First-principles data

rev-vdW-DF2//r2SCAN+rVV10 run on GaN (10-10) slab with every top Ga bonded to one OH and every top N to one H, after swapping 6.1 OH/nm² for F, reaction OH(surface) + 1/2 F2(g) → F(surface) + 1/2 O2(g) + 1/2 H2(g), 0.99 nm² cell (remark: not checked against measurements) finished: average ΔE of reaction over the coverage range from zero to the present coverage = -0.51 eV
RPBE on rescaled r2SCAN geometries run on moly disilicide (I4/mmm), freestanding 2-nm-diameter nanowire oriented along the [110] direction, 106 atoms per repeat, as Mo36Si70 (remark: not checked against measurements) finished: energy per atom relative to the bulk crystal at 0 K (excess atoms referenced to Mo metal) = 0.364 eV atom⁻¹, excess energy per unit nominal surface area at 0 K with metallic molybdenum as the reference for surplus atoms = 2.14 J/m²
RPBE//rev-vdW-DF2 run on an adlayer of atomic C on Al-terminated Ni2Al3(10-11), 1.21 nm² cell (remark: not checked against measurements; the surface itself rearranges) finished: E_f per adsorbate at 9.9 nm⁻² (average, referenced to CH4(g) and H2(g)) = 2.30 eV, E_f per adsorbate at 12.4 nm⁻² (average, referenced to CH4(g) and H2(g)) = 2.54 eV
HISS run on interstitial H in amorphous In-Sb oxide (In:Sb = 5:1), mean over sites (remark: a learned potential made the glass; leaves out levels buried in the valence band, so may be too shallow) finished: E_KS − E_CBM for the occupied H level, q = -1 = -2.46 eV
r2SCAN + T-matrix and Boltzmann transport run on m-hafnium(IV) oxide, N substituting for O, threefold O site, charge +4, 1 unpaired electron, N relaxed off the site, like an interstitial beside a vacancy, no free-carrier scattering, 1e20 defects/cm³, averaged over directions (remark: this method missed its lab check on dopants that give free carriers; the defect's scattering is probably a little low; leaves out scattering by the defect's spin or reorientation; the host's anharmonic force constants fit less well than usual) finished: thermal conductivity (lattice part, 200 K) = 13.4 W/mK, thermal conductivity (lattice part, 400 K) = 7.55 W/mK, thermal conductivity (lattice part, 600 K) = 5.45 W/mK
r2SCAN on HSE06 geometries run on sapphire (aluminum(III) oxide), Al vacancy complexed with Ga substituting for Al, charge -1, spin 1, about C1 symmetry, nucleus: Al with 6 O at 1.83 to 1.96 Å, 8.25 Å from the atom with the most spin finished: quadrupole coupling constant C_Q(²⁷Al) = -1.83 MHz, spin-up minus spin-down electron count in the atom's Voronoi cell = -0.007 electrons
harmonic transition-state theory on RPBE//rev-vdW-DF2 run on CH3OH* → CH3O* + H* on Cp-precovered Rh(111) (1.9 Cp/nm²), 1.57 nm² cell (remark: any barrier to entering the layer is left out) finished: log10 of the reactive sticking coefficient at 300 °C, neglecting site blocking by the layer = -10.6
optB88-vdW on rev-vdW-DF2 geometries run on bare Ru(0001) surface, ordered monolayer of the thiol C6H5F9S (R-SH → RS* + ½ H2, R = 1H,1H,2H,2H-perfluorohexyl), 2.65 molecules per nm², 1 per cell (remark: not checked against measurements; noisy by about 0.05 eV) finished: φ (uncoated substrate) = 5.33 eV
RPBE on rescaled rev-vdW-DF2 geometries run on substitutional H at the Co site 3.0 Å below the Co/Si-terminated CoSi(100) surface, H sits at the side of the vacancy, whose formation is included (remark: the same calculation in rev-vdW-DF2 missed its lab check on pure metals; the clean slab may be magnetic) finished: E_f(H_Co) with μ_H = ½ E(H2, g) and μ_Co from ferromagnetic bulk Co = 1.81 eV
HISS run on N_O with added H near the a-Al2O3/a-InGa3Zn2O8 interface, 6.3 Å into the amorphous InGa3Zn2O8 from interface 1 (remark: one site in one model; includes a wider rearrangement of the stack; an unsure charge correction; not checked against measurements) finished: energy released on binding a free H atom, with the defect in charge state +3 both before and after = 1.76 eV
DD-r2SCAN run on cubic yttrium sesquioxide (Ia-3), Ca substituting for Y, on the Y site with 6 O neighbours at a mean 2.28 Å, net spin 1 μB at charge 0 and 0 μB at charge -1 (remark: the same atoms are lower as another defect; such values missed their lab check) finished: vertical emission energy for radiative electron capture at charge state 0 = 4.06 eV
DFT-r2SCAN run on amorphous Ga-Zn oxide (Ga:Zn = 1:5), Zn atom (with a share of the trapped electrons; neighbours O at 2.00, 2.05 and 2.12 Å; nearest metal Zn at 2.61 Å; 1.41 Å from the defect) at an O vacancy (charge 0; the missing O was bonded to 1 Ga and 3 Zn; nearest metals Zn at 1.4 Å, Zn at 1.8 Å, Zn at 1.9 Å, Ga at 3.0 Å and Zn at 3.4 Å) (remark: not checked against measurements; a learned potential made the glass; includes a lasting rearrangement of the glass; with the core hole its sign may differ) finished: initial-state contribution to the Zn 1s binding energy shift from the average over Zn atoms in the defect-free film = 0.47 eV, Zn 1s BE shift (initial state only, same atom, defective minus pristine) = 0.45 eV